Computed values

| Formula | System | Method | Remark | Stable charge state for E_F at the electrode Fermi level [e] | Electron transfer to the electrode from the defect (QTAIM/Bader), number of electrons | Al–O bond length, the shortest bond of the Al atom [Å] | Bader charge on Al [e] |
|---|---|---|---|---|---|---|---|
| Al on Hf's site in a stack of amorphous HfO2 between TiN(001) electrodes with 5.2 more O per nm² | in amorphous HfO2, 5.6 Å from the outermost electrode layer at interface 1, site with 7 O nearest neighbours, areal density 8.6×10¹³ cm⁻² | hybrid DFT (HSE06) | one site in one model | -1 | -0.36 | 1.85 | 2.59 |